DFT results

- the aqueous cleavage of the Si-O bond of Si(OH)3-OSiH3 (a cluster model of SiO2) by F⁻ with NH4⁺, 3 further explicit waters, etchant at 1 mol/L, its parts already together, associative path: ωB97M-V/C-PCM//B3LYP-D4 (remark: this method missed its lab check; the change with temperature is unreliable) log10 of the Eyring rate per bond in s⁻¹ (80 °C, 1 mol/L of preassociated etchant) 2.4
- the aqueous cleavage of the Al-O bond of Al(OH)2(H2O)-OSi(OH)3 (a cluster model of a silicate of Al) by two HF, 3 further explicit waters, etchant at 1 mol/L, its parts already together, a path on which the metal first binds the new group: ωB97M-V/C-PCM//B3LYP-D4 (remark: this method missed its lab check; the change with temperature is unreliable; the metal has fewer neighbors than in many solids, so may react far more easily than its film; the metal may hold too few waters; ωB97M-V's barriers on metals are below measured ones; forms with a further bridge, which can be much lower, were left out) log10 of the Eyring rate per bond in s⁻¹ (80 °C, 1 mol/L of preassociated etchant) 6.0
- Si–Ge bond oxidation in Si(OH)3-GeH3 (SiGe cluster model) by aqueous H2O2, 3 further explicit waters, etchant at 1 mol/L, multistep oxidation: r²SCAN-D4/SMD//B3LYP-D4 (remark: this method missed its lab check; the change with temperature is unreliable; ωB97M-V's barriers for Ge and SiGe are far above those from measured etch rates) log10 of the Eyring rate per bond in s⁻¹ (80 °C, 1 mol/L of etchant) 2.9
- cleavage of the Y–O bond by H3PO4 in water for the Y(OH)F(H2O)-OY(OH)2(H2O) cluster model of Y2O3, 3 further explicit waters, etchant at 1 mol/L, a path on which the metal first binds the new group: r²SCAN-D4/SMD//B3LYP-D4 (remark: this method missed its lab check; the change with temperature is unreliable; the vibrations don't confirm a saddle; the metal has fewer neighbors than in many solids, so may react far more easily than its film; the metal may hold too few waters; ωB97M-V's barriers on metals are below measured ones; forms with a further bridge, which can be much lower, were left out) log10 of the Eyring rate per bond in s⁻¹ (80 °C, 1 mol/L of etchant) 8.6, log10 of the Eyring rate per bond in s⁻¹ (160 °C, 1 mol/L of etchant) 9.5
- the aqueous cleavage of the Si-P bond of SiH2(OH)-PH2 (a cluster model of phosphorus-doped silicon) by OH⁻, 3 further explicit waters, etchant at 1 mol/L, associative path: DLPNO-CCSD(T)/CBS//B3LYP-D4 plus ωB97M-V/SMD solvation (remark: this method missed its lab check; the change with temperature is unreliable) log10 of the Eyring rate per bond in s⁻¹ (80 °C, 1 mol/L of etchant) 3.0
- aqueous cleavage of the Si-H bond of Si(BH3⁻)(SiH3)(OH)-H (a cluster model of silicon with boron) by HF2⁻, 3 further explicit waters, etchant at 1 mol/L, direct path with no adduct: r²SCAN-D4/SMD//B3LYP-D4 (remark: this method missed its lab check; the change with temperature is unreliable; continuum solvation is poor at so high a charge) log10 of the Eyring rate per bond in s⁻¹ (80 °C, 1 mol/L of etchant) -1.3
- the aqueous cleavage of the Ge-Si bond of Ge(SiH3)(OH)2-SiH3 (a cluster model of SiGe) by HF with acetic acid, 3 further explicit waters, etchant at 1 mol/L, its parts already together, associative path: ωB97M-V/C-PCM//B3LYP-D4 (remark: this method missed its lab check; the change with temperature is unreliable; ωB97M-V's barriers for Ge and SiGe are far above those from measured etch rates) log10 of the Eyring rate per bond in s⁻¹ (80 °C, 1 mol/L of preassociated etchant) -11.5
- aqueous cleavage of the Si-H bond of SiH-H on an edge of a ten-atom cage cut from silicon and capped with H, as on a (100) face (a cluster model of silicon) by F⁻, 3 further explicit waters, etchant at 1 mol/L, associative path: ωB97M-V/C-PCM//B3LYP-D4 (remark: this method missed its lab check; the change with temperature is unreliable) log10 of the Eyring rate per bond in s⁻¹ (80 °C, 1 mol/L of etchant) -6.4
- the aqueous cleavage of the Si-Si bond of SiH2(OH)-SiH3 (a cluster model of silicon) by HF2⁻, 3 further explicit waters, etchant at 1 mol/L, associative path: r²SCAN-D4/SMD//B3LYP-D4 (remark: this method missed its lab check; the change with temperature is unreliable) log10 of the Eyring rate per bond in s⁻¹ (80 °C, 1 mol/L of etchant) 3.1
- the aqueous cleavage of the In-O bond of InF2(H2O)-OIn(OH)2(H2O) (a cluster model of In2O3) by acid hydrolysis with H3O⁺, 3 further explicit waters, etchant at 1 mol/L, hydrolysis: LC-ωPBE-D3(BJ)/SMD//B3LYP-D4 (remark: this method missed its lab check; the change with temperature is unreliable; the metal has fewer neighbors than in many solids, so may react far more easily than its film; the metal may hold too few waters; ωB97M-V's barriers on metals are below measured ones; forms with a further bridge, which can be much lower, were left out) log10 of the Eyring rate per bond in s⁻¹ (80 °C, 1 mol/L of etchant) 5.4, log10 of the Eyring rate per bond in s⁻¹ (160 °C, 1 mol/L of etchant) 6.6
- hydrolysis of the Si–N bond in the silicon nitride cluster model Si(OH)3-N(SiH3)2 by water in aqueous solution, 3 further explicit waters, in pure water, associative path: DLPNO-CCSD(T)/CBS//B3LYP-D4 plus ωB97M-V/SMD solvation (remark: this method missed its lab check; the change with temperature is unreliable; ωB97M-V's Si-N barriers are far below those from measured etch rates) log10 of the Eyring rate per bond in s⁻¹ (80 °C, in pure water) -5.8, log10 of the Eyring rate per bond in s⁻¹ (160 °C, in pure water) -4.3
- aqueous cleavage of the Si-H bond of SiH(SiH3)2-H (a cluster model of silicon) by HF with H3O⁺, 3 further explicit waters, etchant at 1 mol/L, its parts already together, direct path with no adduct: LC-ωPBE-D3(BJ)/SMD//B3LYP-D4 (remark: this method missed its lab check; the change with temperature is unreliable) log10 of the Eyring rate per bond in s⁻¹ (80 °C, 1 mol/L of preassociated etchant) -4.1
- wet-etch step in which aqueous HF2⁻ breaks the Hf-O bond of the HfO2 cluster model Hf(OH)3-OHf(OH)3, 2 further explicit waters, etchant at 1 mol/L, a path on which the metal first binds the new group: PBE0-D3(BJ)/SMD//B3LYP-D4 (remark: this method missed its lab check; the change with temperature is unreliable; the metal has fewer neighbors than in many solids, so may react far more easily than its film; the metal may hold too few waters; ωB97M-V's barriers on metals are below measured ones; forms with a further bridge, which can be much lower, were left out) log10 of the Eyring rate per bond in s⁻¹ (80 °C, 1 mol/L of etchant) 4.3
- Si–Si bond-breaking reaction in H2O solution between HF and an edge SiF2-Si unit of the H-saturated Si10 cage representing a silicon (100) facet, 3 further explicit waters, etchant at 1 mol/L, associative path: LC-ωPBE-D3(BJ)/SMD//B3LYP-D4 (remark: this method missed its lab check; the change with temperature is unreliable; B3LYP-D4 and ωB97M-V disagree, so the saddle may be misplaced) log10 of the Eyring rate per bond in s⁻¹ (80 °C, 1 mol/L of etchant) -1.2
- acid hydrolysis of the B-O bond in B(OH)F-OSi(OH)3 (a borosilicate glass cluster model) with H3O⁺ in aqueous solution, 3 further explicit waters, etchant at 1 mol/L, associative path: r²SCAN-D4/SMD//B3LYP-D4 (remark: this method missed its lab check; the change with temperature is unreliable; probably too high, as the hydronium must stay beside the bond) log10 of the Eyring rate per bond in s⁻¹ (80 °C, 1 mol/L of etchant) 3.2, log10 of the Eyring rate per bond in s⁻¹ (160 °C, 1 mol/L of etchant) 2.9
- wet-etch step in which aqueous OH⁻ breaks the Si-Ge bond of the SiGe cluster model SiH(GeH3)(OH)-GeH3, 3 further explicit waters, etchant at 1 mol/L, associative path: LC-ωPBE-D3(BJ)/SMD//B3LYP-D4 (remark: this method missed its lab check; the change with temperature is unreliable; ωB97M-V's barriers for Ge and SiGe are far above those from measured etch rates) log10 of the Eyring rate per bond in s⁻¹ (80 °C, 1 mol/L of etchant) 4.4